Calculated properties

compound  space group  system  method  remark  result
orthorhombic In4Sb3Se  No. 65  -  SCAN  doubtful: it includes the strain energy of another functional's geometry  energy of formation -0.15 eV per atom
tetragonal CuCo2Al3  No. 139  +2.25% shear strain between [100] and [001]  HISS  -  density of states within about 0.4 eV of the Fermi level 0.268 states/eV per atom; energy relative to the unstrained cell 2.629 meV/atom; shear stress 3.242 GPa
LaSn  Pm-3m  -  DFT-r2SCAN  doubtful: the cell is unstable against strain in DFT  elastic constant C11 -12.42 GPa; elastic constant C12 86.32 GPa; elastic constant C44 -23.26 GPa
rhombohedral CsOsBr6  No. 166  -  DFT-HSE06  -  energy of formation -0.74 eV per atom
tetragonal MnFeNi4Ga2  No. 123  -  DFT-PBEsol  -  shear modulus (Hill average) 69.52 GPa; Young's modulus (Hill average) 185.7 GPa; elastic constant C11 250.1 GPa; elastic constant C12 130.3 GPa; elastic constant C13 176.1 GPa; elastic constant C33 239.9 GPa
monoclinic Pd3TiTeSe7  No. 8  -  HSE06+D3(BJ)  -  calculated band gap 0.00 eV
Ti2CuAl  Pmmm  +1.5% biaxial strain in the (001) plane  DFT-r2SCAN  -  density of states within about 0.2 eV of the Fermi level 0.756 states/eV per atom; energy relative to the unstrained cell 4.673 meV/atom; mean in-plane stress, positive in tension 3.499 GPa
orthorhombic Ag7Al  No. 69  -  DFT-HSE06  -  lowest optical phonon at the zone centre (negative if imaginary) 54.54 cm⁻¹